Compound  Space group  Case  Functional  Remark  Result
(001)-oriented intermetallic PtPd2Cu surface  No. 63  7.6 Å film  r2SCAN  doubtful  average DOS within approximately ±0.2 eV of the Fermi level 1.393 states/eV per atom
intermetallic MoCo5  No. 189  -  r2SCAN+SOC  doubtful  average DOS within approximately ±0.2 eV of the Fermi level 1.006 states/eV per atom; maximum atom-resolved spin moment 1.568 Bohr magnetons; largest orbital moment magnitude on any atom 0.067 Bohr magnetons
(101)-oriented intermetallic MoIr3Al2 surface  No. 123  13.8 Å film  r2SCAN+SOC  -  average DOS within approximately ±0.2 eV of the Fermi level 0.355 states/eV per atom
europium carbide (EuC2)  No. 139  (100)-oriented surface, 9.5 Å film  HISS  -  average DOS within approximately ±0.2 eV of the Fermi level 0.308 states/eV per atom; spin polarization near the Fermi level 77.55 %; maximum atom-resolved spin moment 6.847 Bohr magnetons
EuAgSeF  -  (101) surface slab, about 11 Å thick, with Te for the outermost Se  r2SCAN  -  average DOS within approximately ±0.2 eV of the Fermi level 1.213 states/eV per atom; spin polarization near the Fermi level 98.74 %; maximum atom-resolved spin moment 6.804 Bohr magnetons
potassium copper oxide (K2CuO2)  No. 139  (100)-oriented surface, 7.7 Å film  LDA  -  average DOS within approximately ±0.2 eV of the Fermi level 1.573 states/eV per atom; maximum atom-resolved spin moment 0.000 Bohr magnetons
NiSeS  No. 166  2D sheet, 1 layer  r2SCAN+D3(BJ)  -  average DOS within approximately ±0.2 eV of the Fermi level 0.416 states/eV per atom
IrAl2  P-62m  -  PBEsol  -  average DOS within approximately ±0.2 eV of the Fermi level 0.243 states/eV per atom; shear modulus (VRH average) 80.51 GPa; Young's modulus E in the Hill approximation 210.7 GPa; stiffness matrix element C11 331.3 GPa; stiffness matrix element C12 169.3 GPa; stiffness matrix element C13 98.91 GPa
intermetallic Pd2ZnIn2  No. 127  -  r2SCAN  -  average DOS within approximately ±0.2 eV of the Fermi level 0.236 states/eV per atom
niobium selenide (Nb5Se4)  No. 87  (110)-oriented surface, 7.0 Å film  BLYP  doubtful: the average over energy may be far from the value at the Fermi level itself, and can even change the other way  average DOS within approximately ±0.2 eV of the Fermi level 0.772 states/eV per atom
manganese boride (MnB4)  -  (010) surface slab, about 11 Å thick, with Ga for the outermost B  HSE06  doubtful  average DOS within approximately ±0.2 eV of the Fermi level 0.117 states/eV per atom
(001)-oriented intermetallic HfPdAu2 surface  No. 59  10.0 Å film  HSE06  -  average DOS within approximately ±0.2 eV of the Fermi level 0.422 states/eV per atom